{"compound": "SrCaCu4Al6", "space_group": "P6/mmm", "method": "DFT-r2SCAN", "formation energy referenced to the P6/mmm phases of SrCu2Al3 and CaCu2Al3 [meV per atom]": 2.533}